{"compound": "amorphous In-Zn oxide (In:Zn = 2:1)", "system": "O atom (of a hydroxyl; neighbours In at 2.19 Å (which has 6 O), In at 2.23 Å (5 O), In at 2.23 Å (5 O); H at 0.986 Å; 0.99 Å from the defect) at interstitial H (charge +1; as a hydroxyl; nearest metals Zn at 2.3 Å, In at 2.6 Å, In at 2.7 Å, In at 2.7 Å and In at 2.8 Å), 1 eV broadening, energy scale calibrated to ZnO's measured peak", "method": "LAK with a full core hole on r2SCAN geometries", "remark": "such values missed their lab check; a learned potential made the glass; the structure isn't a minimum in HSE06", "onset of the O K-edge absorption (where the cross-section reaches 0.25 Mb) [eV]": 533.51, "centroid of the O K-edge absorption (over 528 to 548 eV) [eV]": 539.69, "peak energy of the O K-edge absorption (1st of 4 peaks) [eV]": 535.1, "peak energy of the O K-edge absorption (2nd of 4 peaks) [eV]": 537.2, "peak energy of the O K-edge absorption (3rd of 4 peaks) [eV]": 539.4, "peak energy of the O K-edge absorption (4th of 4 peaks) [eV]": 547.2}
{"compound": "ClF3 adsorbed on β-Si3N4(0001) with 6.0 OH and 6.0 NH per nm²", "system": "coverage 0.67 per nm², intact", "method": "RPBE-D3//r2SCAN+rVV10", "remark": "not checked against measurements; the surface is metastable, as it has a lower form; at best metastable, as a reacted form is lower in r2SCAN+rVV10", "adsorption energy (negative if bound) [eV]": -0.46}
{"compound": "(101) surface of α-cristobalite SiO2 with 4.9 Q³ silanols/nm²", "system": "loss peak (mostly the O-H stretch of OH bonded to Si) in the infrared difference spectrum (after less before, reacting groups only, field normal to the surface, 20 cm-1 line width) of the step O-SiMe3* + InMe3 → O-InMe2* + SiMe4 (earlier: SiMe3(NMe2) binds at O-H and loses NMe2 as HNMe2), A_cell = 1.6 nm²", "method": "r2SCAN+rVV10", "remark": "not checked against measurements; the product may have lower forms", "infrared intensity lost (per cell, as that of one line of the same height) [km/mol]": 31}
{"compound": "gaseous Pt((CH3)3CNH)(MeCp)(CH3)2", "method": "ωB97X-D3(BJ)", "dipole moment [D]": 2.52}
{"compound": "amorphous multicomponent oxide with In, Ga and Zn cations in a mole ratio of 3:2:1", "system": "In atom (bonded to 6 O; to 5 O without the defect; 2.72 Å from the defect) at an O vacancy holding two H (charge +2; as one H on metal and a hydroxyl; the missing O was bonded to 2 In and 1 Ga; nearest metals In at 2.0 Å, In at 2.1 Å, Ga at 2.8 Å, Ga at 3.0 Å and Ga at 3.4 Å)", "method": "LAK on r2SCAN geometries", "remark": "such values missed their lab check, which had only other elements; a learned potential made the glass; the sign means little, as η is near 1", "quadrupole coupling C_Q of ¹¹⁵In [MHz]": 308}
{"compound": "Si vacancy near the interface in a HfO2/SiO2/Si(110) stack", "system": "on the Si side, 4.4 Å from interface 1 (SiO2 on the top (110) face of Si), site with 4 Si nearest neighbors", "method": "HSE06", "remark": "one site in one model; one charge is only metastable; a nearby site is lower; a lower state of another sort isn't counted; this method missed its lab check", "transition level above valence band of Si (+2/+1) [eV]": -0.15, "transition level below conduction band of Si (+2/+1) [eV]": 1.28, "transition level above valence band of amorphous SiO2 (+2/+1) [eV]": 3.40, "transition level below conduction band of amorphous SiO2 (+2/+1) [eV]": 4.08, "transition level above valence band of amorphous HfO2 (+2/+1) [eV]": 2.71, "transition level below conduction band of amorphous HfO2 (+2/+1) [eV]": 2.84}
{"compound": "Mo(110), with half a layer of O in threefold hollows (2×1)", "system": "band of the symmetric Mo-N stretch of NH2 bonded to two Mo (one mode per cell) at the reacting site after the step NH3 → NH2* + H* (NH3 dissociates at a bond to H), 1.1 nm² cell", "method": "r2SCAN+rVV10", "remark": "the product may have lower forms", "mean length of the stretching bonds [Å]": 2.168, "Cartesian force constant between the bond's two atoms (along the bond) [eV/Å²]": 7.3}
{"compound": "C", "space_group": "Fd-3m", "system": "substitutional beryllium impurity paired with a substitutional beryllium impurity (BeC–BeC), charge +1, spin 1/2, about Cs symmetry, nucleus: C with 3 C at 1.51 to 1.52 Å and 1 Be at 1.80 Å, with the most spin", "method": "r2SCAN on HSE06 geometries", "remark": "in a test radical the isotropic part was over 25% off the all-electron value", "isotropic ¹³C hyperfine coupling a [MHz]": 90.2, "axial ¹³C hyperfine coupling b (A∥ = a + 2b) [MHz]": 33.2}
{"compound": "TiSi2", "space_group": "Fddd", "system": "iridium interstitial (Ir_{i})", "method": "r²SCAN", "remark": "not checked against measurements", "solution energy (against bulk Ir) [eV]": 1.48}
{"compound": "wurtzite GaN", "space_group": "P63mc", "system": "Fe on Ga's site next to Mg on Ga's site, charge 0, Cs symmetry, atom: the defect's Mg, with 4 N as neighbours", "method": "r²SCAN", "on-site force constant (stiffest axis, with all other atoms held) [eV/Å²]": 15.0, "on-site force constant (middle axis, with all other atoms held) [eV/Å²]": 13.1, "on-site force constant (softest axis, with all other atoms held) [eV/Å²]": 10.7}
{"compound": "wurtzite BeO", "space_group": "P63mc", "system": "Re on Be's site", "method": "r2SCAN with HSE06 band edges", "remark": "spin-orbit coupling matters here, and is left out; less sure for a partly filled d or f shell; a charge may not be stable; the host's gap may be too narrow", "transition level above valence band (-1/-2) [eV]": 7.80, "transition level below conduction band (-1/-2) [eV]": 1.77}
{"compound": "beta-Ga2O3", "system": "tin dopant on a gallium site paired with an iron dopant on a gallium site (SnGa–FeGa), charge +1, spin 5/2, on the Ga site with 6 O at a mean 2.00 Å and the Ga site with 6 O at a mean 2.00 Å, about C1 symmetry, nucleus: O with 3 Ga at 1.87 to 2.08 Å and 1 Fe at 2.12 Å, 2.12 Å from the atom with the most spin", "method": "HSE06", "net p spin on the atom (in its PAW sphere) [electrons]": 0.058}
{"compound": "single oxygen vacancy near the interface between (100)-oriented orthorhombic HfO2 and the amorphous SiO2 beneath it", "system": "layer: amorphous SiO2, distance from interface 1: 1.9 Å, bonded atoms: 2 Si", "method": "HSE06", "remark": "one site in one model; the defect moves or rebonds away from this site; not converged with the cell's size; this method missed its lab check", "transition level above valence band of orthorhombic HfO2 (+2/0) [eV]": 2.31, "transition level below conduction band of orthorhombic HfO2 (+2/0) [eV]": 3.72, "transition level above valence band of amorphous SiO2 (+2/0) [eV]": 2.84, "transition level below conduction band of amorphous SiO2 (+2/0) [eV]": 4.63}
{"compound": "reaction star-C4* → CCC* + C* on Al/Co-terminated CoAl(110)", "system": "star-C4: three bare carbon atoms around a fourth", "method": "optB88-vdW//rev-vdW-DF2", "remark": "not checked against measurements; the program warned about an electronic state", "reaction energy (each species adsorbed separately) [eV]": -1.42}
{"compound": "O interstitial near the Al2O3/GaN(0001) interface", "system": "2.9 Å into the amorphous Al2O3 from interface 2, the N face, (000-1), of GaN against Al2O3, bonded to 2 Al + 1 O at charge 0, bonded to 4 Al at charge -2, Fermi level at the VBM of GaN, against O2 molecules", "method": "r²SCAN", "remark": "one site in one model; not checked against measurements", "formation energy (charge 0) [eV]": 0.92}
{"compound": "Cu", "space_group": "Fm-3m", "system": "ordered alloy with Mn on 1 of 16 Cu sites, Cu15Mn cell with Im-3m symmetry, no net charge", "method": "RPBE", "mean lattice constant a (of the host's cell) [Å]": 3.691}
{"compound": "(111)-oriented bixbyite Y2O3 with a clean surface", "system": "top Y atom (originally bonded to 5 O) carrying 2 dmae (the surface has 2 H on its O atoms; dmae = 2-dimethylaminoethoxide), A = 1.94 nm² per surface cell", "method": "r2SCAN+rVV10", "remark": "a state may be metastable", "Bader charge of the Y atom [e]": 2.17, "total Bader charge of the ligands [e]": -1.63, "outward displacement of the Y atom [Å]": -0.04, "length of the Y atom's shortest bond to the surface [Å]": 2.08, "number of the Y atom's remaining bonds to the surface": 3}
{"compound": "CoSi2", "space_group": "Fm-3m", "system": "palladium interstitial (Pd_{i})", "method": "PBEsol on r2SCAN geometries", "remark": "not checked against measurements; it pushes an atom of Co off its site", "solution energy (against bulk Pd) [eV]": -0.23}
{"compound": "Ru(10-10) with a terrace F coverage of 9.8 nm⁻²", "system": "etch step *RuO2 + *F → RuO2F(g) (the Ru is an adatom, and takes F from the terrace), A = 0.92 nm² per surface cell", "method": "RPBE//r2SCAN+rVV10", "remark": "not checked against measurements; its electronic state is in doubt; r2SCAN+rVV10's magnetism here may be an artefact; the open-shell product is less sure", "reaction energy (to the separated products) [eV]": 1.97, "desorption energy of the gaseous product [eV]": 1.98, "desorption energy of the gaseous product (from its lowest adsorbed form found) [eV]": 2.66}
{"compound": "Ge-Ge bond cleavage by F⁻ in the germanium cluster model GeH2(GeH3)-GeH3 in water", "system": "direct reaction in 1 M etchant without forming an adduct, 4 extra explicit solvent waters", "method": "LC-ωPBE-D3(BJ)/SMD//B3LYP-D4", "remark": "this method missed its lab check", "Gibbs energy of the reactant complex relative to the separated reactants (25 °C) [kJ/mol]": 18.8, "Gibbs energy of the first intermediate relative to the separated reactants (with the bond broken and a new group on the center, 25 °C) [kJ/mol]": 154.2, "Gibbs energy of the second intermediate relative to the separated reactants (with the bond broken and a new group on the center, 25 °C) [kJ/mol]": 154.5, "Gibbs energy of the third transition state relative to the separated reactants (H transfer, 25 °C) [kJ/mol]": 166.6, "Gibbs energy of the product complex relative to the separated reactants (25 °C) [kJ/mol]": 58.4}
{"compound": "N(ads) on the Si-terminated (10-12) face of NbSi2", "system": "N coverage 1.0 atoms/nm², lowest-energy site", "method": "rev-vdW-DF2", "vibrational frequency of N in the fixed host (lowest of three modes) [cm⁻¹]": 353, "vibrational frequency of N in the fixed host (middle of three modes) [cm⁻¹]": 425, "vibrational frequency of N in the fixed host (highest of three modes) [cm⁻¹]": 672}
{"compound": "AlN(10-10) fully covered with Al–NH2 and N–H groups (one adsorbate per top-layer Al or N)", "system": "band of the Al-N stretch of NH2 bonded to Al (the higher in wavenumber of 2 such; one mode per cell) at the reacting site before the step N-H* + MoO2Cl2 → N-MoO2Cl* + HCl, A_cell = 0.9 nm²", "method": "rev-vdW-DF2", "remark": "less sure, as it couples to atoms that were held", "harmonic wavenumber [cm-1]": 744}
{"compound": "AlN (hexagonal, P63mc) with 2.78% Si occupancy on the Al site (1.3×10²¹ cm⁻³)", "system": "supercell with periodic neutral dopants, lattice constants from r2SCAN for the undoped host, m site, no spin-orbit", "method": "LAK on r2SCAN geometries", "remark": "not checked against measurements; another form is close in energy, and other methods may prefer it", "share of the conduction band edge on Si [%]": 3.7, "spin splitting of the conduction band edge (minority minus majority) [eV]": -0.094}
{"compound": "the gas-phase dissociation GeH3(hmds)⁺ → GeH2(hmds) + H⁺", "system": "hmds: bis(trimethylsilyl)amido", "method": "ωB97M-V//ωB97X-D3(BJ)", "remark": "not checked against measurements", "dissociation energy at 0 K [eV]": 8.83}
{"compound": "gaseous TiF4(NCMe)", "system": "name: (acetonitrile)tetrafluorotitanium", "method": "binary-encounter-Bethe (BEB) theory on G0W0 levels//ωB97X-D3(BJ)", "remark": "not checked against measurements", "electron-impact ionization rate coefficient (Maxwellian electrons, kT = 2 eV) [m³/s]": 5.6e-17, "electron-impact ionization rate coefficient (Maxwellian electrons, kT = 3 eV) [m³/s]": 8.7e-16, "electron-impact ionization rate coefficient (Maxwellian electrons, kT = 5 eV) [m³/s]": 9.1e-15, "electron-impact ionization rate coefficient (Maxwellian electrons, kT = 10 eV) [m³/s]": 6.6e-14}
{"compound": "MgZnO2", "space_group": "Pmc21", "system": "interstitial Ta, an ordered alloy, in the growth that favours it most, with chemical potentials relative to the elements of -3.13 eV for Ta", "method": "r2SCAN with HSE06 band edges", "remark": "a lower state may be missing; the host itself is unstable; the chemical potentials are unsure; an unsure finite-size correction; not checked against measurements", "formation energy with Fermi level at valence band top (charge +3) [eV]": -1.71, "formation energy with Fermi level at valence band top (charge +2) [eV]": 2.01}
{"compound": "(001) facet of SnF4", "system": "reaction Sn* + 4 F* + 2 Zn(C2H5)2(g) → Sn vacancy + SnF2(C2H5)2(g) + 2 ZnF(C2H5)(g) at a top Sn atom (originally bonded to 6 F), A = 1.65 nm² per surface cell", "method": "rev-vdW-DF2//r2SCAN+rVV10", "remark": "r2SCAN+rVV10 missed its lab check on which materials etch", "overall reaction energy per atom removed [eV]": 1.64}
{"compound": "amorphous HfO2 on single-layer WS2", "system": "S vacancy (charge 0; 1.5 Å into the monolayer WS2 from the interface; nearest its centre are W at 2.3 Å, W at 2.4 Å and W at 2.5 Å) in a stack", "method": "PBEsol on HSE06+D3(BJ) geometries", "remark": "atoms' shifts narrowly missed their lab check; one small model of the interface", "initial-state S 2p binding-energy shift caused by the defect (mean over 2 atoms 3.2 Å from the defect's centre, the higher in value of 2 sorts there) [eV]": -0.01, "initial-state O 1s binding-energy shift caused by the defect (one atom 3.4 Å from the defect's centre) [eV]": 0.00, "initial-state W 4f binding-energy shift caused by the defect (one atom 3.8 Å from the defect's centre) [eV]": 0.02, "initial-state O 1s binding-energy shift caused by the defect (one atom 3.9 Å from the defect's centre) [eV]": -0.01, "initial-state W 4f binding-energy shift caused by the defect (one atom 3.9 Å from the defect's centre) [eV]": 0.03, "initial-state Hf 4f binding-energy shift caused by the defect (one atom 4.0 Å from the defect's centre) [eV]": 0.01}
{"compound": "amorphous In-Ga mixed oxide with a molar In-to-Ga ratio of 1:5", "system": "O atom (neighbours Ga at 1.88 Å (which has 4 O), Ga at 1.91 Å (5 O), Ga at 2.07 Å (5 O)), non-defective cell, melt-quench realization 3, spectrum broadened by 1 eV, photon energies calibrated using the experimental ZnO peak", "method": "r2SCAN with a full core hole", "remark": "not checked against measurements; a learned potential made the glass", "peak cross-section of the O K-edge absorption (1st of 3 peaks) [Mb]": 1.40, "peak cross-section of the O K-edge absorption (2nd of 3 peaks) [Mb]": 0.73, "peak cross-section of the O K-edge absorption (3rd of 3 peaks) [Mb]": 0.42}
{"compound": "ScAl", "space_group": "Pm-3m", "system": "missing aluminum atom paired with an oxygen interstitial (V_{Al}–O_{i})", "method": "PBEsol + defect scattering theory", "remark": "not checked against measurements", "residual resistivity in the dilute limit [μΩ cm per at.%]": 21.1}
{"compound": "a Ga vacancy near the interface of pseudomorphic Al0.25Ga0.75N on GaN(0001)", "system": "4.2 Å into the GaN from interface 2, the N face, (000-1), of GaN against Al0.25Ga0.75N, at a site bonded to 4 N, Fermi level at the VBM of GaN, against α-Ga", "method": "HSE06", "remark": "one site in one model; the defect moves or rebonds away from this site; includes a wider rearrangement of the stack; a hybrid's energy for a metal is a doubtful reference; not checked against measurements", "formation energy (charge +3) [eV]": 5.30}
{"compound": "reaction Ir(cyclo[CCH2CH2CHCHCH2CH2CH])(MeCp)* → Ir(MeCp)* + cyclo[CCH2CH2CHCHCH2CH2CH]* on Ir(111) precovered with 3.7 N per nm²", "system": "lateral cell area: 1.61 nm²", "method": "r2SCAN+rVV10//rev-vdW-DF2", "remark": "this method puts whole depositions too far uphill; an adsorbate's ring lies on the surface, and has nearly left its metal", "reaction energy (each species adsorbed separately) [eV]": -0.34}